We ran ωB97M-V/C-PCM//B3LYP-D4 on HF2⁻-induced Si–O bond scission in Si(CH3)3–OH (low-k OSG cluster model) in aqueous solution (3 more waters included explicitly, 1 mol dm⁻³ etchant, proceeds directly with no adduct) (remark: this method missed its lab check; the change with temperature is unreliable) and found that its base-10 logarithm of the per-bond Eyring rate in s⁻¹ at 80 °C and an etchant concentration of 1 mol L⁻¹ is -2.5. We ran LC-ωPBE-D3(BJ)/SMD//B3LYP-D4 on the rupture of the Si–N linkage upon HF2⁻ attack on Si(NH2)3–NHSiH3 (a molecular model of silicon nitride) in aqueous media (3 extra explicit H2O, [etchant] = 1 M, associative pathway) (remark: this method missed its lab check; the change with temperature is unreliable; probably overstates the barrier, as another protonated group would leave first; ωB97M-V's Si-N barriers are far below those from measured etch rates) and found that its base-10 logarithm of the per-bond Eyring rate in s⁻¹ at 80 °C and an etchant concentration of 1 mol L⁻¹ is 4.0. When the Si–Si bond-breaking reaction between HF2⁻ and SiH2(OH)-Si(GeH3)3, a cluster model for SiGe, in water (3 extra explicit H2O, [etchant] = 1 M, associative pathway) is calculated with PBE0-D3(BJ)/SMD//B3LYP-D4 (remark: this method missed its lab check; the change with temperature is unreliable), the base-10 logarithm of the per-bond Eyring rate in s⁻¹ at 80 °C and an etchant concentration of 1 mol L⁻¹ is 2.3. We ran PBE0-D3(BJ)/SMD//B3LYP-D4 on the aqueous cleavage of the Si-O bond of Si(OH)2-O in the ring Si(OH)2O(Si(OH)2O) (a cluster model of strained SiO2) by water (associative pathway in pure water, 3 extra explicit H2O) (remark: this method missed its lab check; the change with temperature is unreliable) and found that its log10 of the pseudo-first-order Eyring rate constant per bond in s⁻¹ at 80 °C in pure water is 9.9 and its log10 of the pseudo-first-order Eyring rate constant per bond in s⁻¹ at 160 °C in pure water is 9.1. When the aqueous cleavage of the Si-N bond of Si(OH)3-NHSiH3 (a cluster model of silicon nitride) by NH2OH (by its O) (3 extra explicit H2O, [etchant] = 1 M, associative pathway) is calculated with PBE0-D3(BJ)/SMD//B3LYP-D4 (remark: this method missed its lab check; the change with temperature is unreliable; ωB97M-V's Si-N barriers are far below those from measured etch rates), the base-10 logarithm of the per-bond Eyring rate in s⁻¹ at 80 °C and an etchant concentration of 1 mol L⁻¹ is -0.1. When the rupture of the Si–N linkage upon OH⁻ attack on SiF3–NH2 (a molecular model of silicon nitride) in aqueous media (3 extra explicit H2O, [etchant] = 1 M, associative pathway) is calculated with PBE0-D3(BJ)/SMD//B3LYP-D4 (remark: this method missed its lab check; the change with temperature is unreliable; ωB97M-V's Si-N barriers are far below those from measured etch rates), the base-10 logarithm of the per-bond Eyring rate in s⁻¹ at 80 °C and an etchant concentration of 1 mol L⁻¹ is 5.3. We ran PBE0-D3(BJ)/SMD//B3LYP-D4 on the reaction of Hf(OH)3-NHHf(OH)3 (a model cluster for the oxidized hafnium nitride surface) with H2O2 in water that breaks the Hf–N bond without O–O cleavage (1 M etchant, 3 more waters treated explicitly, bond from the metal to the incoming group forms first) (remark: this method missed its lab check; the change with temperature is unreliable; the metal has fewer neighbors than in many solids, so may react far more easily than its film; the metal may hold too few waters; ωB97M-V's barriers on metals are below measured ones; forms with a further bridge, which can be much lower, were left out) and found that its base-10 logarithm of the per-bond Eyring rate in s⁻¹ at 80 °C and an etchant concentration of 1 mol L⁻¹ is 4.3. We ran LC-ωPBE-D3(BJ)/SMD//B3LYP-D4 on the aqueous cleavage of the Si-Si bond of SiH(OH)-SiH2 in the ring SiH(OH)(SiH2)4 (a cluster model of amorphous silicon) by F⁻ (3 extra explicit H2O, [etchant] = 1 M, associative pathway) (remark: this method missed its lab check; the change with temperature is unreliable) and found that its base-10 logarithm of the per-bond Eyring rate in s⁻¹ at 80 °C and an etchant concentration of 1 mol L⁻¹ is 2.0. When the aqueous cleavage of the B-N bond of B(OH)2-NHBH2 (a cluster model of boron nitride) by water (helped by H3PO4) (3 further explicit waters, etchant at 1 mol/L, associative path) is calculated with ωB97M-V/C-PCM//B3LYP-D4 (remark: this method missed its lab check; the change with temperature is unreliable), the base-10 logarithm of the per-bond Eyring rate in s⁻¹ at 80 °C and an etchant concentration of 1 mol L⁻¹ is -1.8 and the base-10 logarithm of the per-bond Eyring rate in s⁻¹ at 160 °C and an etchant concentration of 1 mol L⁻¹ is -0.8. We ran DLPNO-CCSD(T)/CBS//B3LYP-D4 plus ωB97M-V/SMD solvation on the aqueous cleavage of the Si-O bond of Si(NH2)(OH)2-OSiH3 (a cluster model of silicon oxynitride) by acid hydrolysis with H3O⁺ (3 further explicit waters, etchant at 1 mol/L, associative path) (remark: this method missed its lab check; the change with temperature is unreliable; probably overstates the barrier, as another protonated group would leave first) and found that its base-10 logarithm of the per-bond Eyring rate in s⁻¹ at 80 °C and an etchant concentration of 1 mol L⁻¹ is 7.3 and its base-10 logarithm of the per-bond Eyring rate in s⁻¹ at 160 °C and an etchant concentration of 1 mol L⁻¹ is 6.4. When the aqueous cleavage of the B-O bond of B(OH)2-OSi(OH)3 (a cluster model of borosilicate glass) by H2O2 (keeping its O-O bond) (3 further explicit waters, etchant at 1 mol/L, associative path) is calculated with r2SCAN-D4/SMD//B3LYP-D4 (remark: this method missed its lab check; the change with temperature is unreliable), the base-10 logarithm of the per-bond Eyring rate in s⁻¹ at 80 °C and an etchant concentration of 1 mol L⁻¹ is 4.1. We ran PBE0-D3(BJ)/SMD//B3LYP-D4 on Si–O bond cleavage in Si(OH)3-OHf(OH)3 (hafnium silicate cluster model) by HF with H3O⁺ in aqueous solution (associative mechanism, 3 additional explicit waters, preformed etchant complex at 1 mol/L) (remark: this method missed its lab check; the change with temperature is unreliable; the metal has fewer neighbors than in many solids, so may react far more easily than its film; the metal may hold too few waters; forms with a further bridge, which can be much lower, were left out) and found that its per-bond log10 TST rate (rate in s⁻¹) for 1 M preassociated etchant at T = 80 °C is 3.5. We ran LC-ωPBE-D3(BJ)/SMD//B3LYP-D4 on the breaking of the Si–O bond by aqueous H3PO4 in a Si(NH2)3-OSiH3 cluster representing silicon oxynitride (3 extra explicit H2O, [etchant] = 1 M, associative pathway) (remark: this method missed its lab check; the change with temperature is unreliable; probably overstates the barrier, as another protonated group would leave first) and found that its base-10 logarithm of the per-bond Eyring rate in s⁻¹ at 80 °C and an etchant concentration of 1 mol L⁻¹ is -5.6 and its base-10 logarithm of the per-bond Eyring rate in s⁻¹ at 160 °C and an etchant concentration of 1 mol L⁻¹ is -2.2. We ran LC-ωPBE-D3(BJ)/SMD//B3LYP-D4 on tin–oxygen bond rupture by H2O2 in water, with the oxygen–oxygen bond preserved, for the Sn(OH)3–OSi(OH)3 cluster representing tin silicate (1 M etchant, 3 more waters treated explicitly, bond from the metal to the incoming group forms first) (remark: this method missed its lab check; the change with temperature is unreliable; the metal has fewer neighbors than in many solids, so may react far more easily than its film; the metal may hold too few waters; ωB97M-V's barriers on metals are below measured ones; forms with a further bridge, which can be much lower, were left out) and found that its base-10 logarithm of the per-bond Eyring rate in s⁻¹ at 80 °C and an etchant concentration of 1 mol L⁻¹ is 4.6. When Si–Si oxidation by HO2⁻(aq) in silicon modeled as the SiH2(SiH3)-SiH3 cluster (stepwise oxidation mechanism, 3 additional explicit waters, etchant concentration 1 mol/L) is calculated with r2SCAN-D4/SMD//B3LYP-D4 (remark: this method missed its lab check; the change with temperature is unreliable), the base-10 logarithm of the per-bond Eyring rate in s⁻¹ at 80 °C and an etchant concentration of 1 mol L⁻¹ is 7.4. When aqueous-phase rupture of the Si–O linkage by HF in aluminum silicate modeled as the cluster Si(OH)3-OAl(OH)2(H2O) (3 extra explicit H2O, [etchant] = 1 M, associative pathway) is calculated with ωB97M-V/C-PCM//B3LYP-D4 (remark: this method missed its lab check; the change with temperature is unreliable; the metal has fewer neighbors than in many solids, so may react far more easily than its film; the metal may hold too few waters; forms with a further bridge, which can be much lower, were left out), the base-10 logarithm of the per-bond Eyring rate in s⁻¹ at 80 °C and an etchant concentration of 1 mol L⁻¹ is 2.1.